{"formula": "InP (indium monophosphide)", "case": "Mn_In, q = -1, 5 unpaired spins, without phonon-carrier scattering", "xc": "HSE06 (partly with r²SCAN force constants) + T-matrix and Boltzmann transport", "remark": "the same calculation in r2SCAN missed its lab check on dopants that give free carriers; the defect's scattering is probably a little low; leaves out scattering by the defect's spin or reorientation; the change in the bonds probably reaches beyond the atoms calculated", "critical defect concentration for a 10% drop in κ_L at 300 K [per cm³]": 1e+19, "critical defect concentration for a 50% drop in κ_L at 300 K [per cm³]": 1.4e+20}
{"formula": "Co(0001) with adsorbed CH3N(C)CHCH(O)N(CH)CH3", "xc": "rev-vdW-DF2", "remark": "this method missed its lab check", "formation energy (gas-phase reference states: CH4, NH3, H2O, H2) [eV]": 7.35}